SrLaNiRuO6 (space group Pc), (11-1) surface by r2SCAN meta-GGA (remark: may be polar) → surface energy 1.5 J/m2
brownmillerite Sr2In2O5 (space group Ima2) by r2SCAN meta-GGA → lattice thermal conductivity in its best direction at 300 K by the Boltzmann equation in r2SCAN 2.60 W/(m K)
cubic manganese aluminum carbide (Mn$_{3}$AlC) (space group Pm$\bar{3}$m) by r2SCAN, Reuss's bound at 300 K → Reuss bulk modulus at 300 K by r2SCAN 112.9 GPa
cubic pyrochlore Bi$_{2}$Ti$_{2}$O$_{7}$ by HSE06 hybrid DFT → volume 12 Å³/atom